Q: What does DD-RSH-CAM give for Nᵢ in monoclinic B₄C (Cm, no. 8)?
A: The distance from the N atom to its nearest neighbour, B (charge 0) is 1.39 Å and the distance from the N atom to its nearest neighbour, B (charge -1) is 1.37 Å.